[r2SCAN+rVV10] clean Rh(111), surface Rh atom (bonded to 9 Rh, and to Cl of the adsorbate; level with the adsorbate-free surface's top heavy atom; one of 6 alike) beside reacted InCl3 (split into ClIn (on Rh) and 2 × Cl (on Rh)), surface coverage 1.01 nm⁻² (remark: other products may be lower): lower end of the Rh–Rh bond-length range = 2.62 Å, largest bond length d(Rh–Rh) = 2.75 Å, d(Rh–Cl_ads) = 2.42 Å